Simulation summary

Compound & System & Method & Remark & ΔE$_{TS}$ relative to the clean surface (gas-phase reference for both) [eV] \\
\hline
the reaction CH3OH* → CH3O* + H* on Mo(110) precovered with 1.7 C6H6 per nm² & 1.75 nm² cell & rev-vdW-DF2 & this method missed its lab check on clean surfaces' barriers; the clean surface's cell may differ in width & 0.14 \\
reaction Ru(CH2CHCH2)2(cod)* → Ru(CH2CHCH2)2* + cod* on Ru(0001) precovered with 7.5 CO per nm² & 1.59 nm² cell, cod: 1,5-cyclooctadiene & optB88-vdW//rev-vdW-DF2 & the same calculation in rev-vdW-DF2 missed its lab check on clean surfaces' barriers; only an estimate, as no saddle converged; the clean surface's value is doubtful & 0.64 \\
transfer of one hydrogen atom from CH$_3$CH$_2$OH* to the surface, leaving CH$_3$CHOH*, on Ir(111) initially covered with 1.9 Cp rings/nm² & slab area 1.61 × 10⁻¹⁴ cm² per cell & rev-vdW-DF2 & this method missed its lab check on clean surfaces' barriers; the layer has a lower arrangement that the search missed; it binds differently on the clean surface; the clean surface's cell may differ in width & 0.14 \\
the reaction HCOOH* → HCOO* + H* on Rh(211) precovered with 1.7 acac per nm² & 1.78 nm² cell, acac: acetylacetonate & rev-vdW-DF2 & this method missed its lab check on clean surfaces' barriers; the clean surface's cell may differ in width & -0.03 \\